oxygen vacancy near the a-HfO2/a-InGaZnO4 interface, 2.6 Å into the amorphous InGaZnO4 from interface 2, total charge +2, reaction: H in the O vacancy + H on a nearby anion → the vacancy + H2 | HSE06 (remark: one path at one site in one model; the H2 is bound to the site; a doubtful saddle; no saddle lies above both ends; not checked against measurements) | forward activation energy: 1.70 eV
a Si dangling bond (backed by two N and one O) near the interface of Si4O5N2 on Si(001), 1.9 Å into the amorphous Si4O5N2 from interface 1, total charge 0, reaction: Si• + H2O → Si-OH + H | RPBE (remark: one path at one site in one model; an end point may not be fully relaxed; more than one step, with one saddle converged; the path dips below its start; not checked against measurements) | forward activation energy: 0.62 eV
a regular Si-O bond near the interface of nitrided SiO2 on 4H-SiC(11-20), 0.7 Å into the amorphous SiO2 from interface 1, total charge 0, reaction: Si-O + H2O → Si-OH + H-O | r2SCAN+rVV10 (remark: one path at one site in one model; may include a change elsewhere in the stack; not checked against measurements) | forward activation energy: 1.23 eV | reverse barrier: 0.30 eV | energy difference between final and initial states, E_f − Ei: 0.93 eV
Si dangling bond with two Si and one O back bonds near the interface of Si(001) with a HfO2/SiO2 stack, 0.5 Å into the Si from interface 4, the lower (001) face of Si against SiO2, total charge +1, reaction: Si-H + H in a bond of the channel → bare Si + H2 | r2SCAN (remark: one path at one site in one model; the same calculation in HSE06 missed its lab check) | forward activation energy: 1.19 eV | reverse barrier: 0.87 eV | energy difference between final and initial states, E_f − Ei: 0.33 eV
an N dangling bond (backed by two Si) near the interface of nitrided SiO2 on Si(110), 0.3 Å into the amorphous SiO2 from interface 2, total charge +1, reaction: N-H + H in a bond of the channel → bare N + H2 | HSE06 (remark: one path at one site in one model; a route with other bond changes is lower; not checked against measurements) | forward activation energy: 2.35 eV
a regular O atom near the interface of amorphous SiO2 on amorphous InGaZnO4 (model 2), 2.1 Å into the amorphous InGaZnO4 from interface 2, total charge +1, reaction: O-H → H on another O, sought towards the channel's middle | HISS (remark: one path at one site in one model; an end point may not be fully relaxed; the reactants have a lower arrangement; not checked against measurements) | forward activation energy: 0.83 eV | energy difference between final and initial states, E_f − Ei: -1.14 eV
N DB with two Si back bonds near the Si3N4/Al0.25Ga0.75N interfaces on the polar faces, 3.3 Å into the amorphous Si3N4 from interface 2, the N face, (000-1), of Al0.25Ga0.75N against Si3N4, total charge +1, reaction: N-H + H on an anion → bare N + H2 | HSE06 (remark: one path at one site in one model; the bonds that change differ from those named; an end point may not be fully relaxed; more than one step, with one saddle converged; a lower spin state wasn't relaxed; not checked against measurements) | forward activation energy: 4.35 eV
regular In–O bond near the interface between amorphous In3GaZn2O8 and amorphous Al2O3 on top of it, 1.7 Å into the amorphous In3GaZn2O8 from interface 1, total charge 0, reaction: In-O + H2 → In-H + H-O | HSE06 (remark: one path at one site in one model; not checked against measurements) | forward activation energy: 0.45 eV | reverse barrier: 0.07 eV | energy difference between final and initial states, E_f − Ei: 0.38 eV
single O vacancy near where noncrystalline Al2O3 meets the (11-20) face of ZnO, 0.5 Å into the ZnO from interface 1, total charge 0, reaction: the O vacancy + H2 → 2 H on its cations | r2SCAN+rVV10 (remark: one path at one site in one model; the H2 is bound to the site; not checked against measurements) | forward activation energy: 0.71 eV | reverse barrier: 1.39 eV | energy difference between final and initial states, E_f − Ei: -0.68 eV
AsGaIn≡As• centre near the interface of Al2O3 on As-terminated In0.5Ga0.5As(001), 1.4 Å into the In0.5Ga0.5As from interface 2, the lower As-terminated (001) face of In0.5Ga0.5As against Al2O3, total charge +1, reaction: As-H + H on an anion → bare As + H2 | r2SCAN (remark: one path at one site in one model; the bonds that change differ from those named; not checked against measurements) | forward activation energy: 0.87 eV
an O vacancy near the interface of Al2O3 on Ga-terminated GaAs(001), 1.1 Å into the amorphous Al2O3 from interface 1, the upper cation-terminated (001) face of GaAs against Al2O3, total charge +1, reaction: H in the O vacancy → the vacancy + H on a nearby anion | HISS (remark: one path at one site in one model; not checked against measurements) | forward activation energy: 1.51 eV | reverse barrier: 0.70 eV | energy difference between final and initial states, E_f − Ei: 0.81 eV
regular Al-Sn bond near the interface of amorphous Al2O3 on SnO(001), 0.7 Å into the SnO from interface 1, total charge 0, reaction: Al-Sn + H2O → Al-OH + H-Sn | r2SCAN+rVV10 (remark: one path at one site in one model; an end point may not be fully relaxed; the reactants have a lower arrangement; not checked against measurements) | forward activation energy: 1.99 eV | energy difference between final and initial states, E_f − Ei: 0.48 eV
O vacancy near the interface of orthorhombic Hf0.5Zr0.5O2(100) on amorphous SiO2, 1.8 Å into the orthorhombic Hf0.5Zr0.5O2 from interface 1, total charge 0, reaction: the O vacancy + H2 → 2 H on its cations | r2SCAN (remark: one path at one site in one model; not checked against measurements) | forward activation energy: 0.39 eV | reverse barrier: 1.54 eV | energy difference between final and initial states, E_f − Ei: -1.15 eV
regular Ge–Ge bond near the Ge(001)/GeO2 interface, 1.1 Å into the Ge from interface 1, total charge 0, reaction: Ge-Ge + HF → Ge-F + H-Ge | RPBE (remark: one path at one site in one model; more than one step, with one saddle converged; not checked against measurements) | forward activation energy: 2.53 eV | reverse barrier: 1.08 eV
Ge dangling-bond defect of the Ge_2O≡Ge type near the interface of SiO2 on Ge(001), 0.6 Å into the Ge from interface 1, total charge 0, reaction: Ge-H → bare Ge + H in a nearby bond | HISS (remark: one path at one site in one model; not checked against measurements) | forward activation energy: 2.21 eV | reverse barrier: 0.68 eV | energy difference between final and initial states, E_f − Ei: 1.53 eV
regular O atom near the a-HfO2/a-In3GaZn2O8 interface, 2.1 Å into the amorphous HfO2 from interface 2, total charge +1, reaction: O-H → H on another O, sought towards the channel's middle | r2SCAN (remark: one path at one site in one model; the start is hardly a minimum; not checked against measurements) | forward activation energy: 0.01 eV | energy difference between final and initial states, E_f − Ei: -0.46 eV
a Si dangling bond (backed by three C) near the interface of Al2O3 on 4H-SiC(0001), 0.8 Å into the 4H-SiC from interface 1, the Si face, (0001), of 4H-SiC against Al2O3, total charge 0, reaction: Si• + H2 → Si-H + H | HSE06 (remark: one path at one site in one model; this method missed its lab check) | forward activation energy: 0.56 eV | reverse barrier: 0.08 eV | energy difference between final and initial states, E_f − Ei: 0.47 eV
SiO2 on strained Si0.75Ge0.25(001), lattice-matched in-plane to Si, Si dangling bond (backed by two Si and one Ge, a model of the Pb1 centre) near the interface, 1.0 Å into the Si0.75Ge0.25 from interface 1, total charge +1, reaction: Si-H + H on an anion → bare Si + H2 | r2SCAN (remark: one path at one site in one model; the H2 is bound to the site; the reactants have a lower arrangement; the same calculation in HSE06 missed its lab check) | forward activation energy: 0.22 eV | energy difference between final and initial states, E_f − Ei: 0.12 eV
a Si dangling bond (backed by two Si and one Ge) near the interface of HfO2/SiO2 on Si0.75Ge0.25(001) strained to Si, 0.4 Å into the Si0.75Ge0.25 from interface 1, the upper (001) face of Si0.75Ge0.25 against SiO2, total charge 0, reaction: Si-H → bare Si + H in a nearby bond | HSE06 (remark: one path at one site in one model; this method missed its lab check) | forward activation energy: 2.54 eV
O vacancy near the interface of monoclinic-phase HfO2(001) on an amorphous SiO2 layer, 0.7 Å into the monoclinic HfO2 from interface 1, total charge +2, reaction: H in the O vacancy + H on a nearby anion → the vacancy + H2 | r2SCAN (remark: one path at one site in one model; not checked against measurements) | forward activation energy: 0.90 eV | reverse barrier: 0.37 eV | energy difference between final and initial states, E_f − Ei: 0.53 eV
an O vacancy near the interface of Hf0.5Zr0.5O2/SiO2 on Si(001), 0.1 Å into the amorphous SiO2 from interface 2, the first interface of SiO2 with Hf0.5Zr0.5O2, total charge +1, reaction: H in the O vacancy → the vacancy + H on a nearby anion | HSE06 (remark: one path at one site in one model; not checked against measurements) | forward activation energy: 2.15 eV
oxygen vacancy near the a-HfO2/a-InGa3Zn2O8 interface, 2.0 Å into the amorphous HfO2 from interface 1, total charge +1, reaction: H in the O vacancy → the vacancy + H on a nearby anion | r2SCAN (remark: one path at one site in one model; may include a change elsewhere in the stack; not checked against measurements) | forward activation energy: 1.60 eV
near-interface Ga dangling bond with three N back-bonds at Al2SiO5/GaN(0001), 0.9 Å into the GaN from interface 1, the Ga face, (0001), of GaN against Al2SiO5, total charge 0, reaction: Ga• + HF → Ga-F + H | HSE06 (remark: one path at one site in one model; not checked against measurements) | forward activation energy: 0.15 eV | reverse barrier: 0.58 eV | energy difference between final and initial states, E_f − Ei: -0.43 eV
oxygen vacancy near the a-Al2O3/a-SiO2 interface, 6.1 Å into the amorphous SiO2 from interface 1, total charge 0, reaction: among the atoms of Si-Si + H2, a step that breaks H-H and forms Si-H and Si-H | r2SCAN+rVV10 (remark: one path at one site in one model; a more direct path may be much lower; may include a change elsewhere in the stack; not checked against measurements) | forward activation energy: 1.03 eV | reverse barrier: 3.94 eV